Simulation summary

When a RuO2(100) [P42/mnm]/Bi2Te3(0001) [R-3m] stack is calculated with r2SCAN+rVV10, the shortest distance across is 2.99 Å and the interface dipole is 0.61 eV.
We ran r2SCAN+rVV10 on the TiO2(100) (rutile type)–Fe(110) interface (remark: this method failed a lab check: a work of adhesion's change between two substrates) and found that its work of separation is 1.82 J/m², its work of adhesion (at most twice the metal's surface energy) is 1.82 J/m² and its contact angle is 111 degrees.
When Ni on 6H-SiC(000-1) is calculated with r2SCAN with HSE06 band edges (remark: this method failed its lab check), the electron barrier is 1.34 eV and the hole barrier is 1.57 eV. As measured, Ni on SiC (6H) has a Schottky barrier for electrons of 1.39 eV (300 K, n-type, I-V) and a Schottky barrier for holes of 1.62 eV (300 K value of linear temperature fit, I-V).
When F in Co at 700 K is calculated with r2SCAN, the free energy of segregation to grain boundaries is -1.793 eV, the segregation energy at the deepest site is -1.903 eV and the volume added per dissolved atom is 1.868 Å³.